| Formula | Space group | System | Theory | V/N [Å³ per atom] |
|---|---|---|---|---|
| Sn11VO24 | Pmm2 | - | PBE | 12 |
| Cr$_{2}$MnAl$_{3}$O$_{9}$ | P2$_{1}$ | - | PBE+U | 11 |
| NiAlF$_{5}$ | C2/m | -0.8% equibiaxial strain in (001) | PBEsol+U | 11 |
| CoAgCu | Imm2 | under 1.5 GPa | EAM (force field) | 14 |